First-principles data

* Cl/Si₀.₅Ge₀.₅(100)-(2×1) at a coverage of one Cl on each dimer atom, etch step (*Ge)2SiCl2 → the surface without it + SiCl2(g) (SiCl2 leaving; once the site has reacted with 1 HCl), at the Si that starts bonded to Cl at 2.05, Cl at 2.07, Ge at 2.40 and Ge at 2.41 Å, whose 2.41 Å bond breaks, whose 2.40 Å bond breaks, 1.22 nm² cell: r2SCAN+rVV10 (remark: includes the strain of a crowded layer; one random arrangement of the alloy) ZPE correction to the reaction energy, separated products -0.08 eV